Computed values

cubic Zr₃N₄, (001) plane strained biaxially by -1% by r2SCAN+SOC => ΔE vs. the undeformed cell 3.160 meV per atom, ⟨σ∥⟩ (tension positive) -4.591 GPa
RbSrCO₃F in P6̄m2, (101̄0) plane strained biaxially by -1% by DFT-LDA => ΔE vs. the undeformed cell 1.360 meV per atom, ⟨σ∥⟩ (tension positive) -1.281 GPa